When Sn-site Sb in ilmenite-type SnCdO₃ (1 in every 8 substituted) is calculated with r2SCAN, the unit-cell parameter a is 5.487 Å, the c is 15.10 Å, the doped-site bond distance d_avg, averaged over the 6 nearest neighbours is 2.019 Å and the relative change in mean atomic volume is 0.926 %. We ran PET-OMAD-S (machine-learned potential) on PbCd₃SSeTe₂ (space group Fmmm) and found that its volume is 26 Å³/atom. When calcium ruthenium phosphide (CaRuP) (space group P4/nmm) is calculated with AM05, the D(E) averaged from about 0.2 eV below to about 0.2 eV above E_F is 0.651 states/eV per atom. When a (010) slab of HgRbF₂Br (space group P2₁/m) (4.8 Å thick) is calculated with PBEsol, the ionization potential is 6.1 eV. When Ag substituting for Ni (11-fold site) in Ni5Si2 (space group P2/m) (1 in 20) is calculated with HSE06, the D(E) averaged from about 0.4 eV below to about 0.4 eV above E_F is 0.285 states/eV per atom. When SiSnBi (space group Cm) is calculated with PBEsol, the bulk elastic modulus is 47 GPa. When a neutral In vacancy (site 1 of 2) in In5AlAs6 (space group P31m) (36-atom cell) is calculated with DD-RSH-CAM, the total spin moment m_s of the cell is 1 μ_B and the maximum site-projected spin moment is 0.180 μ_B. We ran LDA on Pt₂HfMgSbAs (space group Fdd2) (remark: doubtful: it includes the strain energy of another functional's geometry) and found that its ΔH_f is -0.8 eV per atom. In experiments on Ca3N2 (β, pseudohexagonal), the density is 2.67 g/cm³ (theoretical (X-ray) density). We ran HSE06 on calcium nitride (Ca₃N₂) (space group P3̄m1) and found that its unit-cell parameter a is 3.872 Å, its c is 6.638 Å, its theoretical density is 2.857 g/cm^3, its avg. NN distance r_NN is 2.414 Å and its minimum nearest-neighbour distance is 2.334 Å. We ran HSE06 on a (010) slab of Cd₅SSe₂Te₂ (space group Cm) (6.6 Å thick) and found that its ionization potential is 6.0 eV. When a (100) slab of tungsten vanadium oxide (WVO₄) (space group Pmn2₁) (4.2 Å thick) is calculated with r2SCAN, the D(E) averaged from about 0.2 eV below to about 0.2 eV above E_F is 0.137 states/eV per atom, the spin polarization near the Fermi level is 97.46 % and the maximum site-projected spin moment is 1.189 μ_B. When a (100) slab of RbCsH₂Cl₄ (space group I422) (3.6 Å thick) is calculated with HSE06, the calculated E_g (direct) is 6.450 eV. We ran HSE06 on B-site Al in Ga₂SrB₂O₇ (space group R32) (1 in every 8 substituted) and found that its unit-cell parameter a is 4.985 Å, its c is 24.74 Å, its doped-site bond distance d_avg, averaged over the 3 nearest neighbours is 1.682 Å and its relative change in mean atomic volume is 0.701 %. We ran PBEsol on a (100) slab of potassium lanthanum rhenium nitride (K₂LaReN₄) (space group I4̄) (9.1 Å thick) and found that its ionization potential is 4.3 eV. When a (001) slab of gold indium gallium antimonide (Au₃InGaSb) (space group P2₁/m) (8.1 Å thick) is calculated with HSE06, the calculated energy gap is 0.0 eV. We ran r²SCAN+rVV10 on the (100) surface of SrMg2Zn2 (space group I4/mmm) (8.8 Å film) and found that its D(E) averaged from about 0.2 eV below to about 0.2 eV above E_F is 0.680 states/eV per atom. We ran HSE06 on Mo substituting for Nb in NbPd3Zn2 (space group P4/mmm) (1 in 4) and found that its D(E) averaged from about 0.4 eV below to about 0.4 eV above E_F is 0.335 states/eV per atom. We ran LDA on a (001) slab of scandium palladium arsenide (ScPd₄As₂) (space group P4₂/mnm) (4.0 Å thick) and found that its workfunction is 4.9 eV. We ran SevenNet-l3i5 (machine-learned potential) on the Ta-Rh-Al compound TaRh₂Al (space group I4/mmm) (remark: without LO-TO splitting) and found that its top zone-centre optical mode is 277 cm⁻¹. We ran r²SCAN+SOC on neutral In on the Y site (site 2 of 2) in yttrium scandium indium nitride (Y₂Sc₄InN₇) (space group Imm2) (relative to the pure elements, supercell of 28 atoms) (remark: doubtful: it includes the strain energy of another functional's geometry) and found that its E_form is 3.9 eV. We ran r²SCAN+rVV10 on a (110) slab of elpasolite CrNaK₂F₆ (5.8 Å thick) and found that its maximum site-projected spin moment is 2.499 μ_B. When barium scandium titanium oxide (Ba₃ScTi₂O₉) (space group P3̄m1) is calculated with PBEsol, the ΔH_f is -3.1 eV per atom. When the Y-Sc-Ag compound YScAg₄ (space group P1̄) is calculated with PBEsol, the unit-cell parameter a is 3.608 Å, the b-axis length is 5.132 Å, the c is 7.173 Å, the theoretical density is 8.118 g/cm^3, the avg. NN distance r_NN is 2.891 Å and the Ag–neighbour distance averaged over the 10 closest atoms is 2.954 Å. When the Ti-Pt-Ni-Zn compound TiPtNiZn (space group I4̄m2) is calculated with r²SCAN+rVV10, the volume is 13 Å³/atom. When Sb-site Ge in gold tin antimonide (AuSnSb) (space group F4̄3m) (1 in every 8 substituted) is calculated with r²SCAN+SOC, the substitutional energy is 0.3 eV. We ran r²SCAN+rVV10 on a sheet of SnZrS₂Se₂ (space group C2/m) (2L) and found that its ionization potential is 6.5 eV. When Si-site Al in titanium silicide (Ti₃Si) (space group Cmcm) (1 in every 8 substituted) is calculated with OFR2 (remark: doubtful: it includes the strain energy of another functional's geometry), the substitutional energy is 0.8 eV. We ran r2SCAN on a (100) slab of tantalum gallium nitride (Ta₄Ga₂N) (space group Pbam) (3.6 Å thick) and found that its avg. NN distance r_NN is 2.196 Å, its geometric slab thickness excluding atomic radii is 2.382 Å and its minimum nearest-neighbour distance is 2.054 Å. We ran TM on Ga₂NiIr₂Zr₃Mg (space group Amm2) and found that its calculated energy gap is 0.0 eV. When a sheet of AlB₇N₄P₄ (space group Cm) (1L) is calculated with HSE06+D3(BJ) (remark: doubtful: the k-mesh, or the interpolation on it, may be too coarse), the workfunction is 5.0 eV. We ran PBEsol on neutral Sn on the Sb site (site 1 of 2) in gold tin antimonide (AuSn₅Sb₄) (space group I4/mmm) (relative to the pure elements, supercell of 30 atoms) and found that its E_form is 0.0 eV. When a (010) slab of SnPb₄Se₂Te₃ (space group C2/m) (4.4 Å thick) is calculated with HISS (remark: doubtful: it includes the strain energy of another functional's geometry), the surface formation energy is 0.2 J m-2.